* alpha-potassium hydrogen difluoride (space group I4/mcm), [110] axis strained uniaxially by -0.75%: DFT-PBEsol energy relative to the unstrained cell 0.246 meV/atom, uniaxial stress, positive in tension -0.418 GPa
* ordered Hf0.5Zr0.5O2 (space group P-4m2), +3% equibiaxial strain in (100), other strain components zero: MACE-MPA-0 (machine-learned potential) energy relative to the unstrained cell 20.73 meV/atom, mean in-plane stress, positive in tension 8.711 GPa
* In7PAs3Sb3 (space group Imm2), -2% biaxial strain in the (001) plane: PET-OMAD-S (machine-learned potential) energy relative to the unstrained cell 4.705 meV/atom, mean in-plane stress, positive in tension -1.241 GPa
* VCoSi (space group F-43m), [001] axis strained uniaxially by +2%: DFT-PBE energy relative to the unstrained cell 3.834 meV/atom, uniaxial stress, positive in tension 4.651 GPa